Computed values

Al3Pd2 in P-3m1, no. 164, D5₁₃ structure, uniaxial tension along [10-10], all other stress components relaxed by r2SCAN → interatomic distance of the most elongated Pd-Al neighbor pair at 0% strain in tension 2.565 Å, interatomic distance of the most elongated Pd-Al neighbor pair at 1% strain in tension 2.586 Å, interatomic distance of the most elongated Pd-Al neighbor pair at 2.5% strain in tension 2.620 Å, interatomic distance of the most elongated Pd-Al neighbor pair at 5% strain in tension 2.678 Å, interatomic distance of the most elongated Pd-Al neighbor pair at 7.5% strain in tension 2.742 Å, interatomic distance of the most elongated Pd-Al neighbor pair at 10% strain in tension 2.807 Å